Simulation summary

At the r2SCAN level, triclinic HgZn₄Te₃S₂ (P1, #1) shows an electron effective mass m* of 0.12 m0.
According to r2SCAN, tetragonal CaSnN₂ (I4̄2d, #122) has an electron effective mass m* of 0.27 m0.
At the r2SCAN+D3(BJ) level, HfZrSnS6 (Cm) shows an electron effective mass m* of 0.60 m0.
At the HSE06 level, monoclinic MgHg₃S₂SeTe (Cm, #8) shows an electron effective mass m* of 0.07 m0.
At the TASK level, tetragonal Na₂Mg₂AsBi (P4mm, #99) shows an electron effective mass m* of 0.28 m0.
At the r2SCAN+D3(BJ) level, orthorhombic Br₄I₃Cl (Imm2, #44) (remark: doubtful: it relaxed to a cell whose proportions differ from the given one's by over 8%) shows an electron effective mass m* of 0.86 m0.
At the vdW-DF2 level, MgCdAl4O8 (F-43m) shows an electron effective mass m* of 0.33 m0.
At the r2SCAN level, trigonal Zn₆S₅Te (P3m1, #156) shows an electron effective mass m* of 0.18 m0.